| crystal | space group | case | functional | remark | result |
|---|---|---|---|---|---|
| ordered Si0.5Ge0.5 | #187 | +3.6% equibiaxial strain in (0001), other strain components zero | DFT-PBE | - | strain-induced change in total energy 31.73 meV/atom; mean in-plane normal stress in the tension-positive convention 5.788 GPa |
| indium(III) phosphide (InP) | - | +1.5% equibiaxial strain in (111), other strain components zero | PET-OMAD-S (machine-learned potential) | - | strain-induced change in total energy 5.486 meV/atom; mean in-plane normal stress in the tension-positive convention 2.238 GPa |
| beta-cristobalite silicon dioxide | #122 | uniaxial [001] strain of -2% | PET-OMAD-S+D3(BJ) (machine-learned potential) | - | strain-induced change in total energy 1.174 meV/atom; tension-positive uniaxial stress -1.285 GPa |
| ordered Ge0.25Si0.75 | #115 | +3.6% equibiaxial strain in (110), other strain components zero | Tersoff (force field) | - | strain-induced change in total energy 32.19 meV/atom; mean in-plane normal stress in the tension-positive convention 6.434 GPa |
| Mg3ZnO4 | P4/mmm | -2.4% biaxial strain in the (001) plane, other dimensions held | PW91 | - | strain-induced change in total energy 13.44 meV/atom; mean in-plane normal stress in the tension-positive convention -10.05 GPa |
| D022 titanium trialuminide | - | +1.6% [001] uniaxial strain, lateral dimensions fixed | PET-MAD-S 1.6 (machine-learned potential) | - | strain-induced change in total energy 2.440 meV/atom; tension-positive uniaxial stress 3.136 GPa |
| 2H-tin(IV) sulfide | #164 | under biaxial strain of -1% in the (0001) plane | PET-OMat-S+D3(BJ) (machine-learned potential) | - | strain-induced change in total energy 2.445 meV/atom; mean in-plane normal stress in the tension-positive convention -1.755 GPa |
| fluorite-type Ga2Pt | #225 | under biaxial strain of -3% in the (110) plane | DFT-PBEsol | doubtful | strain-induced change in total energy 15.82 meV/atom |
| B2NP | #38 | uniaxial [100] strain of -3% | GFN1-xTB (tight binding) | - | strain-induced change in total energy 13.51 meV/atom; tension-positive uniaxial stress -13.90 GPa |
| rutile germanium oxide | #136 | +3% equibiaxial strain in (001), other strain components zero | DFT-PBE | - | strain-induced change in total energy 17.61 meV/atom; mean in-plane normal stress in the tension-positive convention 9.321 GPa |
| GaBAs2 | #160 | +2.4% equibiaxial strain in (0001), other strain components zero | DFT-PBEsol | - | strain-induced change in total energy 12.17 meV/atom; mean in-plane normal stress in the tension-positive convention 4.711 GPa |
| cubic SrF2 | Fm-3m | +1.5% biaxial strain in the (110) plane, other dimensions held | WC | - | strain-induced change in total energy 3.499 meV/atom; mean in-plane normal stress in the tension-positive convention 2.334 GPa |
| ordered Mg0.5Zn0.5O | #166 | +1.5% equibiaxial strain in (11-20), other strain components zero | rigid-ion Morse (force field) | - | strain-induced change in total energy 5.355 meV/atom; mean in-plane normal stress in the tension-positive convention 5.924 GPa |
| magnesium germanium nitride (MgGeN2) | #156 | under biaxial strain of +3% in the (0001) plane | PET-OMAD-S (machine-learned potential) | - | strain-induced change in total energy 18.73 meV/atom; mean in-plane normal stress in the tension-positive convention 7.870 GPa |
| gallium(III) arsenide (GaAs) | - | uniaxial [110] strain of +1.2% | DFT-PBEsol | - | strain-induced change in total energy 1.069 meV/atom; tension-positive uniaxial stress 1.275 GPa |
| trilithium antimonide (Li3Sb) | #225 | uniaxial [110] strain of -1.6% | MACE-MPA-0 (machine-learned potential) | - | strain-induced change in total energy 0.935 meV/atom; tension-positive uniaxial stress -1.061 GPa |